DFT-r2SCAN gives Zn3CdS2SeTe [Cm] a mean distance from Cd to its 4 nearest neighbours of 2.614 Å and a mean distance from Zn to its 4 nearest neighbours of 2.465 Å.
DFT-PBE gives MgCdZn6O8 [Imm2] a mean distance from Cd to its 4 nearest neighbours of 2.190 Å.